Formula & Symmetry & Functional & Magnetization M [μB per atom] \\
\hline
RbCO₂N₅ & Cc & r2SCAN+rVV10 & 0.00 \\
lead mercury oxide PbHg₂O₄ & C2/m & DFT-HSE06 & 0.00 \\